palladium deposited at 0.3 monolayers per second on the (100) face of palladium at 390 K was studied in DFT-PBE, where its diffusion barrier on the terrace equals 0.730 eV and its Ea for step descent equals 0.856 eV.
rhodium deposited at 3 monolayers per second on the (100) face of rhodium at 680 K was studied in VASP (PBE), where its diffusion barrier on the terrace equals 0.800 eV, its Ea for step descent equals 1.03 eV, its log10 of the island density in cm⁻² equals 12.37, its share of the seed surface remaining bare after 1 ML of growth equals 26.1 % and its atoms incorporated in the seed via site exchange equals 0.0 %.
Within DFT-PBE, Au/Pd(100) grown at −2% strain, 380 K and 0.2 ML s⁻¹ is found to have a diffusion barrier on the terrace of 0.553 eV and an Ea for step descent of 0.483 eV.